Simulation summary

Task: estimate the PET-OMat-S (machine-learned potential) result for CrVS₄ in Cmmm, no. 65.
Answer: lowest optical phonon at the zone centre (negative if imaginary) 34.98 cm⁻¹

Task: estimate the PET-OMat-S+D3(BJ) (machine-learned potential) result for CdHgAsBr in R3m, no. 160.
Answer: lowest optical phonon at the zone centre (negative if imaginary) 10.97 cm⁻¹

Q: What does PET-MAD-S 1.6 (machine-learned potential) give for LuZn₃PAs₂ in P6̄m2, no. 187?
A: The lowest optical phonon at the zone centre (negative if imaginary) is 26.58 cm⁻¹.

Q: What does DFT-PBE give for wurtzite GaN (ε_[11̄00] = +1%, uniaxial)?
A: The lowest optical phonon at the zone centre (negative if imaginary) is 137.2 cm⁻¹, the mean electronic relative permittivity is 6.039 and the long-wavelength refractive index (mean over directions) is 2.457.
Experimentally, unstrained GaN (hexagonal, P63mc) has an electronic permittivity of 5.35 (298 K). Experimentally, unstrained GaN (wurtzite, P63mc) has a refractive index of 2.35 (at 1000 nm).

Task: estimate the PBE+D3(BJ) result for NaH in Fm3̄m, no. 225 (ε_[001] = -2.4%, uniaxial).
Answer: lowest optical phonon at the zone centre (negative if imaginary) 538.2 cm⁻¹, mean electronic relative permittivity 3.143, long-wavelength refractive index (mean over directions) 1.773 and birefringence (extraordinary less ordinary index) -0.017
When unstrained NaH (B1, Fm-3m) is measured, the refractive index is 1.47 (at 589 nm).

Q: What does DFT-PBEsol give for HfTa₂W₂Cr in C2/m, no. 12?
A: The lowest optical phonon at the zone centre (negative if imaginary) is 97.85 cm⁻¹.

Task: estimate the GFN1-xTB (tight binding) result for SiGe₃ in P6̄m2, no. 187 (ε_[11̄00] = +2%, uniaxial).
Answer: lowest optical phonon at the zone centre (negative if imaginary) 44.27 cm⁻¹

Task: estimate the MACE-MPA-0 (machine-learned potential) result for a two-dimensional (2D) nanosheet of Sb₂SeTe₂ (ε = +1% along the shortest lattice translation, zero transverse strain).
Answer: lowest optical phonon at the zone centre (negative if imaginary) 48.90 cm⁻¹

Task: estimate the DFT-PBE result for BaB₆ in Pm3̄m, no. 221.
Answer: lowest optical phonon at the zone centre (negative if imaginary) 183.7 cm⁻¹

Task: estimate the DFT-r2SCAN result for Al4Sb3N in P-43m (on the lattice of Ga4Sb3N).
Answer: lowest optical phonon at the zone centre (negative if imaginary) 79.72 cm⁻¹

Q: What does DFT-r2SCAN give for Au3Sn in Fm-3m?
A: The lowest optical phonon at the zone centre (negative if imaginary) is 73.36 cm⁻¹.

Task: estimate the DFT-r2SCAN result for C in Fd3̄m, no. 227 ((001) in-plane biaxial strain of -1%).
Answer: lowest optical phonon at the zone centre (negative if imaginary) 1341 cm⁻¹, mean electronic relative permittivity 5.750, long-wavelength refractive index (mean over directions) 2.398 and birefringence (extraordinary less ordinary index) 0.029
Measurements on unstrained C (diamond, Fd-3m) find an electronic permittivity of 5.7 and a refractive index of 2.42 (visible light). Measurements on unstrained C (graphite, P63/mmc) find a size of the birefringence of 0.5 (single crystal).

Task: estimate the AM05 result for Ir₃In in Pm3̄m, no. 221.
Answer: lowest optical phonon at the zone centre (negative if imaginary) 101.2 cm⁻¹

Task: estimate the DFT-PBE result for SrMgBr₄ in R3̄m, no. 166.
Answer: lowest optical phonon at the zone centre (negative if imaginary) -129.1 cm⁻¹, mean electronic relative permittivity 3.657, long-wavelength refractive index (mean over directions) 1.912 and birefringence (extraordinary less ordinary index) -0.042

Task: estimate the MACE-MPA-0 (machine-learned potential) result for Ni₂RuCuAl₂ in P4̄m2, no. 115.
Answer: lowest optical phonon at the zone centre (negative if imaginary) -60.88 cm⁻¹

Q: What does MACE-MPA-0 (machine-learned potential) give for SnGeO₄ in Cmmm, no. 65 (+3.6% shear, axes [001] and [010])?
A: The lowest optical phonon at the zone centre (negative if imaginary) is 123.4 cm⁻¹.

Task: estimate the SevenNet-0 (machine-learned potential) result for Pb2Hg2SeTe3 in Pm.
Answer: lowest optical phonon at the zone centre (negative if imaginary) 16.67 cm⁻¹

Task: estimate the DFT-PBEsol result for L12 Ni₃Si (cell parameters taken from Ni₃Ge).
Answer: lowest optical phonon at the zone centre (negative if imaginary) 182.7 cm⁻¹

Q: What does PET-OMAD-S (machine-learned potential) give for GaInBN₃ in P3m1, no. 156?
A: The lowest optical phonon at the zone centre (negative if imaginary) is 78.95 cm⁻¹.

Q: What does PET-OMat-S (machine-learned potential) give for Ge₄SnSe₅ in I4/mmm, no. 139?
A: The lowest optical phonon at the zone centre (negative if imaginary) is -105.3 cm⁻¹.

Task: estimate the DFT-r2SCAN result for Sn₃Si₇ in R3m, no. 160.
Answer: lowest optical phonon at the zone centre (negative if imaginary) 47.54 cm⁻¹

Q: What does RPBE give for rock-salt ZrN in Fm-3m (+3% biaxial strain in the (001) plane)?
A: The lowest optical phonon at the zone centre (negative if imaginary) is 385.9 cm⁻¹.

Q: What does DFT-r2SCAN give for L12 TiPt₃?
A: The lowest optical phonon at the zone centre (negative if imaginary) is 102.2 cm⁻¹.

Q: What does MACE-MPA-0 (machine-learned potential) give for Fe2Co2PtNi in P4mm?
A: The lowest optical phonon at the zone centre (negative if imaginary) is 98.51 cm⁻¹.

Task: estimate the PET-OMAD-S (machine-learned potential) result for tetragonal BaTiO3 in P4mm (+2.4% biaxial strain in the (100) plane).
Answer: lowest optical phonon at the zone centre (negative if imaginary) -220.3 cm⁻¹

Task: estimate the MACE-MPA-0 (machine-learned potential) result for SrCaRu₂O₆ in I4̄2m, no. 121.
Answer: lowest optical phonon at the zone centre (negative if imaginary) -123.3 cm⁻¹

Task: estimate the PET-MAD-S 1.6 (machine-learned potential) result for TaRu₃ in Pm3̄m, no. 221.
Answer: lowest optical phonon at the zone centre (negative if imaginary) 114.0 cm⁻¹

Task: estimate the DFT-PBEsol result for L12 Fe₃Ga.
Answer: lowest optical phonon at the zone centre (negative if imaginary) 192.7 cm⁻¹

Q: What does MACE-MPA-0 (machine-learned potential) give for AgZn₂GaO₄ in P2/m, no. 10?
A: The lowest optical phonon at the zone centre (negative if imaginary) is -67.37 cm⁻¹.

Q: What does PET-MAD-S 1.6+D3(BJ) (machine-learned potential) give for WMoS2Se2 in P-6m2?
A: The lowest optical phonon at the zone centre (negative if imaginary) is 30.13 cm⁻¹.

Task: estimate the SevenNet-0+D3(BJ) (machine-learned potential) result for ZrRuN2 in R-3m (-1.5% uniaxial strain along [11-20]).
Answer: lowest optical phonon at the zone centre (negative if imaginary) -172.1 cm⁻¹

Q: What does PET-OMat-S (machine-learned potential) give for FeGe₂Te₂Se in P1, no. 1 (remark: not the ground state)?
A: The lowest optical phonon at the zone centre (negative if imaginary) is 48.25 cm⁻¹.